{"formula": "NiInGaF6", "sg": "P312, trigonal", "case": "300 K", "xc": "r2SCAN+U", "cubic forces at classical thermal displacements percent of harmonic": 20, "four phonon percent of heat carrying phonons scattering": 29, "tunnelling percent of conductivity": 22}
{"formula": "ordered CaZr0.5Ti0.5O3", "sg": "P21/c, monoclinic", "case": "600 K", "xc": "DFT (r2SCAN)", "cubic forces at classical thermal displacements percent of harmonic": 21, "four phonon percent of heat carrying phonons scattering": 18, "tunnelling percent of conductivity": 42}
{"formula": "ordered W0.75Mo0.25Te1.5Se0.5", "sg": "P-6m2, hexagonal", "case": "600 K", "xc": "r2SCAN+rVV10", "cubic forces at classical thermal displacements percent of harmonic": 19, "four phonon percent of heat carrying phonons scattering": 6, "tunnelling percent of conductivity": 1}
{"formula": "CaW2O6", "sg": "C2/m", "case": "at 300 K", "xc": "r2SCAN+U", "cubic forces at classical thermal displacements percent of harmonic": 15, "four phonon percent of heat carrying phonons scattering": 5, "tunnelling percent of conductivity": 4}
{"formula": "Gd2Si2O7", "sg": "C2/m", "case": "at 300 K", "xc": "DFT (r2SCAN)", "cubic forces at classical thermal displacements percent of harmonic": 14, "four phonon percent of heat carrying phonons scattering": 16, "tunnelling percent of conductivity": 4}
{"formula": "CaY2Te2Se2", "sg": "P2/m, monoclinic", "case": "300 K", "xc": "r2SCAN+rVV10", "cubic forces at classical thermal displacements percent of harmonic": 19, "four phonon percent of heat carrying phonons scattering": 7, "tunnelling percent of conductivity": 3}
{"formula": "AsO2", "sg": "P-1", "case": "at 300 K", "xc": "r2SCAN+rVV10", "cubic forces at classical thermal displacements percent of harmonic": 13, "four phonon percent of heat carrying phonons scattering": 13, "tunnelling percent of conductivity": 3}
{"formula": "CdSc2S4 thiospinel", "case": "300 K", "xc": "DFT (r2SCAN)", "cubic forces at classical thermal displacements percent of harmonic": 19, "four phonon percent of heat carrying phonons scattering": 7, "tunnelling percent of conductivity": 5}
{"formula": "KNaSi2O5", "sg": "P21/c, monoclinic", "case": "300 K", "xc": "DFT (r2SCAN)", "cubic forces at classical thermal displacements percent of harmonic": 14, "four phonon percent of heat carrying phonons scattering": 12, "tunnelling percent of conductivity": 19}
{"formula": "Ba4InTaO8", "sg": "Cmmm", "case": "at 300 K", "xc": "DFT (r2SCAN)", "cubic forces at classical thermal displacements percent of harmonic": 16, "four phonon percent of heat carrying phonons scattering": 14, "tunnelling percent of conductivity": 11}
{"formula": "Pd3(AsO4)2", "sg": "P-1", "case": "at 600 K", "xc": "DFT (r2SCAN)", "cubic forces at classical thermal displacements percent of harmonic": 24, "four phonon percent of heat carrying phonons scattering": 25, "tunnelling percent of conductivity": 9}
{"formula": "TaAs", "sg": "I41md", "case": "at 300 K", "xc": "DFT (r2SCAN)", "cubic forces at classical thermal displacements percent of harmonic": 12, "four phonon percent of heat carrying phonons scattering": 2, "tunnelling percent of conductivity": 0.00}
{"formula": "YIn3Se4", "sg": "R-3m, rhombohedral", "case": "300 K", "xc": "r2SCAN+rVV10", "cubic forces at classical thermal displacements percent of harmonic": 24, "four phonon percent of heat carrying phonons scattering": 24, "tunnelling percent of conductivity": 26}
{"formula": "MgB2C2", "sg": "Cmce, orthorhombic", "case": "300 K", "xc": "DFT (r2SCAN)", "cubic forces at classical thermal displacements percent of harmonic": 10, "four phonon percent of heat carrying phonons scattering": 3, "tunnelling percent of conductivity": 7}
{"formula": "CsCrV2O7", "sg": "P2/c, monoclinic", "case": "600 K", "xc": "r2SCAN+U", "cubic forces at classical thermal displacements percent of harmonic": 20, "four phonon percent of heat carrying phonons scattering": 14, "tunnelling percent of conductivity": 23}
{"formula": "PdAlCr4S8", "sg": "I-4m2, tetragonal", "case": "300 K", "xc": "DFT (r2SCAN)", "cubic forces at classical thermal displacements percent of harmonic": 17, "four phonon percent of heat carrying phonons scattering": 4, "tunnelling percent of conductivity": 2}
{"formula": "NiSeS", "sg": "P213", "case": "at 600 K", "xc": "DFT (r2SCAN)", "cubic forces at classical thermal displacements percent of harmonic": 23, "four phonon percent of heat carrying phonons scattering": 8, "tunnelling percent of conductivity": 6}
{"formula": "ordered ZnTe0.5S0.5", "sg": "Cm, monoclinic", "case": "600 K", "xc": "DFT (r2SCAN)", "cubic forces at classical thermal displacements percent of harmonic": 29, "four phonon percent of heat carrying phonons scattering": 26, "tunnelling percent of conductivity": 3}
{"formula": "LiMnAs", "sg": "P4/nmm", "case": "at 300 K", "xc": "DFT (r2SCAN)", "cubic forces at classical thermal displacements percent of harmonic": 23, "four phonon percent of heat carrying phonons scattering": 8, "tunnelling percent of conductivity": 1}
{"formula": "O3-sodium chromite", "case": "600 K", "xc": "r2SCAN+U", "cubic forces at classical thermal displacements percent of harmonic": 21, "four phonon percent of heat carrying phonons scattering": 15, "tunnelling percent of conductivity": 3}
{"formula": "α-germanium(IV) nitride", "case": "600 K", "xc": "DFT (r2SCAN)", "cubic forces at classical thermal displacements percent of harmonic": 18, "four phonon percent of heat carrying phonons scattering": 7, "tunnelling percent of conductivity": 3}
{"formula": "LaCuO3", "sg": "Ama2, orthorhombic", "case": "600 K", "xc": "DFT (r2SCAN)", "cubic forces at classical thermal displacements percent of harmonic": 22, "four phonon percent of heat carrying phonons scattering": 7, "tunnelling percent of conductivity": 7}
{"formula": "K3BS3", "sg": "P21/c, monoclinic", "case": "300 K", "xc": "r2SCAN+rVV10", "cubic forces at classical thermal displacements percent of harmonic": 21, "four phonon percent of heat carrying phonons scattering": 18, "tunnelling percent of conductivity": 51}
{"formula": "orthorhombic SiP", "sg": "Cmc21", "case": "at 600 K", "xc": "r2SCAN+rVV10", "cubic forces at classical thermal displacements percent of harmonic": 19, "four phonon percent of heat carrying phonons scattering": 11, "tunnelling percent of conductivity": 1}
{"formula": "SrSi7P10", "sg": "P1, triclinic", "case": "300 K", "xc": "DFT (r2SCAN)", "cubic forces at classical thermal displacements percent of harmonic": 15, "four phonon percent of heat carrying phonons scattering": 15, "tunnelling percent of conductivity": 12}
{"formula": "AuTe2S", "sg": "P-1", "case": "at 300 K", "xc": "r2SCAN+rVV10", "cubic forces at classical thermal displacements percent of harmonic": 23, "four phonon percent of heat carrying phonons scattering": 12, "tunnelling percent of conductivity": 11}
{"formula": "MnPS3 (manganese phosphorus trisulfide)", "sg": "R-3, rhombohedral", "case": "300 K", "xc": "r2SCAN+rVV10", "cubic forces at classical thermal displacements percent of harmonic": 16, "four phonon percent of heat carrying phonons scattering": 8, "tunnelling percent of conductivity": 3}
{"formula": "SrCaAl4O8", "sg": "Imm2", "case": "at 300 K", "xc": "DFT (r2SCAN)", "cubic forces at classical thermal displacements percent of harmonic": 15, "four phonon percent of heat carrying phonons scattering": 13, "tunnelling percent of conductivity": 14}
{"formula": "triple perovskite barium cobalt tantalate", "case": "600 K", "xc": "r2SCAN+U", "cubic forces at classical thermal displacements percent of harmonic": 21, "four phonon percent of heat carrying phonons scattering": 11, "tunnelling percent of conductivity": 20}
{"formula": "CdSeO4", "sg": "Pmn21", "case": "at 300 K", "xc": "DFT (r2SCAN)", "cubic forces at classical thermal displacements percent of harmonic": 15, "four phonon percent of heat carrying phonons scattering": 18, "tunnelling percent of conductivity": 14}
{"formula": "CsBaPS4", "sg": "Pnma, orthorhombic", "case": "300 K", "xc": "r2SCAN+rVV10", "cubic forces at classical thermal displacements percent of harmonic": 19, "four phonon percent of heat carrying phonons scattering": 17, "tunnelling percent of conductivity": 20}
{"formula": "BaTiN2", "sg": "P4/nmm, tetragonal", "case": "300 K", "xc": "DFT (r2SCAN)", "cubic forces at classical thermal displacements percent of harmonic": 14, "four phonon percent of heat carrying phonons scattering": 6, "tunnelling percent of conductivity": 2}